Computed values

monoclinic GaAl2B2N5 [Cm], applied [001]–[010] shear of +3.6% by HSE => lowest optical phonon at the zone centre (negative if imaginary) 182.3 cm⁻¹
monoclinic ZnSiO3 [C2/m] by Hartree-Fock => computed smallest direct gap 14.19 eV